The Si–O complex (Si$_{\mathrm{Al}}$–O$_{\mathrm{i}}$) in alpha-alumina (defect charge of -3) was studied in r²SCAN (remark: such values missed their lab check, which had only other elements), where its Al 2p E$_{B}$(defective) − E$_{B}$(pristine) in the initial-state picture for an atom 3.9 Å from the defect centre equals -1.75 eV.

Within r²SCAN, the Te–vacancy complex (Te$_{\mathrm{As}}$–V$_{\mathrm{As}}$) in aluminum arsenide (defect charge of 0) (remark: such values missed their lab check, which had only other elements; one k-point can split like atoms by about 0.3 eV) is found to have an Al 2p E$_{B}$(defective) − E$_{B}$(pristine) in the initial-state picture for an atom 1.8 Å from the defect centre of 0.20 eV, an initial-state chemical shift of the Al 2p binding energy with respect to the defect-free host, averaged over 2 atoms located 2.8 Å from the center of the defect of 0.10 eV, an initial-state chemical shift of the Al 2p binding energy with respect to the defect-free host, averaged over 2 atoms located 3.4 Å from the center of the defect of 0.21 eV, an Al 2p E$_{B}$(defective) − E$_{B}$(pristine) in the initial-state picture for an atom 3.8 Å from the defect centre of -0.10 eV, an Al 2p E$_{B}$(defective) − E$_{B}$(pristine) in the initial-state picture for an atom 4.4 Å from the defect centre of 0.37 eV and an Al 2p E$_{B}$(defective) − E$_{B}$(pristine) in the initial-state picture for an atom 5.9 Å from the defect centre of -0.18 eV.